Within DD-r2SCANH, S-site Pd in O₃S (#14) (site fraction 1/8) (remark: doubtful) is found to have a calculated widest gap near the Fermi level of 4.453 eV.
CdCu₂GeS₂Te₂ (#5) was studied in DSH, where its calculated widest gap near the Fermi level equals 1.324 eV and its calculated gap between filled and empty levels equals 1.324 eV.
In-site Co in thortveitite-type In₂O₇Si₂ (site fraction 1/6) was studied in r2SCAN+rVV10 (remark: doubtful), where its calculated widest gap near the Fermi level equals 1.420 eV.
Within r2SCAN+D3(BJ), Te-site P in Mo₃Se₆Te₂W (#187) (site fraction 1/6) (remark: doubtful: the moment doesn't fit the electron count, so bands are partly filled on this k-mesh) is found to have a calculated widest gap near the Fermi level of 0.384 eV and a calculated gap between filled and empty levels of 0.000 eV.
Mn substituting for V (site 1 of 3) in BaV3O8 (P21/m) (1 in 12) was studied in HSE06 (remark: doubtful), where its calculated widest gap near the Fermi level equals 1.018 eV.
O-site N (site 1 of 7) in CrLiO₇P₂ (#4) (site fraction 1/28) was studied in DSH (remark: doubtful), where its calculated widest gap near the Fermi level equals 4.908 eV, its calculated gap between filled and empty levels equals 4.908 eV, its net spin moment of the cell equals 11 μB and its largest spin moment on one atom equals 2.924 μB.
Within HSE06, RaMg2S3 (Immm) is found to have a calculated widest gap near the Fermi level of 3.061 eV and a calculated gap between filled and empty levels of 3.061 eV.
AuP₅Sr₈ (#82) was studied in SG4, where its calculated widest gap near the Fermi level equals 1.024 eV and its calculated gap between filled and empty levels equals 1.024 eV.
Experimentally, undoped O4TiZn2 (cubic inverse spinel, Fd-3m) has an optical gap of 3.44 eV (direct Tauc plot, phase assigned within multiphase powder, diffuse reflectance Tauc plot). A neutral Zn monovacancy in O₄TiZn₂ (#227) (28-atom host supercell) was studied in HSE06, where its calculated widest gap near the Fermi level equals 4.472 eV, its calculated gap between filled and empty levels equals 0.000 eV, its net spin moment of the cell equals 2 μB and its largest spin moment on one atom equals 0.208 μB.
A neutral Sn-on-Ge antisite defect (site 5 of 6) in Ge₆Si₅Sn₅ (#1) (32-atom host supercell) was studied in HSE06, where its calculated widest gap near the Fermi level equals 0.294 eV and its calculated gap between filled and empty levels equals 0.294 eV.
Within r2SCANh, P-site As in In₃N₂P (#9) (site fraction 1/6) is found to have a calculated widest gap near the Fermi level of 0.240 eV and a calculated gap between filled and empty levels of 0.240 eV.
Ge₆SSeTe₄ (#6) was studied in HSE06, where its calculated widest gap near the Fermi level equals 0.399 eV and its calculated gap between filled and empty levels equals 0.399 eV.
Within DD-RSH-CAM, GdO₂Rb (#166) is found to have a calculated widest gap near the Fermi level of 6.061 eV, a calculated gap between filled and empty levels of 6.061 eV and a largest spin moment on one atom of 6.996 μB.
Within PBEsol, Sr-site Bi in MgO₆Sr₂Te (#12) (site fraction 1/6) is found to have a calculated widest gap near the Fermi level of 2.300 eV and a calculated gap between filled and empty levels of 0.000 eV.
In experiments on undoped KO3Ta (perovskite, Pm-3m), the band gap is 3.5 eV. Within mTASK, Ta-site Ag in KO₃Ta (#221) (25% Ag-doped) (remark: doubtful: the moment doesn't fit the electron count, so bands are partly filled on this k-mesh) is found to have a calculated widest gap near the Fermi level of 2.735 eV and a calculated gap between filled and empty levels of 0.000 eV.
Within HSE06, Ni2B2ClF9 (P1) (middle pair) (remark: not the ground state) is found to have a calculated widest gap near the Fermi level of 4.503 eV, a calculated gap between filled and empty levels of 4.503 eV, a net spin moment of the cell of 8 μB and a largest spin moment on one atom of 1.809 μB.